DFT results

GGA-PBEsol predicts that a (001)-oriented surface of rutile TiO2 (P42/mnm) (film thickness 4.4 Å) (remark: doubtful: it includes the strain energy of another functional's geometry) has a surface energy of 2.10 J m-2. When TiO2 (rutile, P42/mnm) is measured, the mean surface energy is 2.2 J/m² (calorimetry).

PET-OMat-S (machine-learned potential) predicts that a (11-20)-oriented surface of ordered In0.6Al0.4P (R3m) (film thickness 4.0 Å) has a surface energy of 0.52 J m-2.

r²SCAN gives a (100)-oriented surface of Os4Cd3Si3 (C2/m) (film thickness 21.0 Å) a surface energy of 1.27 J m-2.

GGA-PBEsol predicts that a (010)-oriented surface of Fe3Al2Si3 (P-1) (film thickness 11.8 Å) has a surface energy of 2.06 J m-2.